First-principles data

ErRh2PtB [P4/mmm, tetragonal]
functional: r²SCAN
N(E) within ~0.2 eV of EF: 1.179 states/eV per atom
spin polarization ratio near the Fermi energy: -95.14 %
maximum site-projected spin moment: 2.900 Bohr magnetons

WRh2Al [P4/mmm, tetragonal]
functional: r2SCAN+rVV10
remark: doubtful: the average over energy may be far from the value at the Fermi level itself, and can even change the other way
N(E) within ~0.2 eV of EF: 0.268 states/eV per atom
⟨vF⟩: 6.809 10⁵ m/s

TiSn2 [Fddd, orthorhombic]
functional: HSE06
N(E) within ~0.2 eV of EF: 0.313 states/eV per atom

CaAg2 [Imma], -3% biaxial strain in the (010) plane
functional: r²SCAN
N(E) within ~0.2 eV of EF: 0.377 states/eV per atom
strain-induced change in total energy: 17.62 meV per atom
mean in-plane normal stress in the tension-positive convention: -4.206 GPa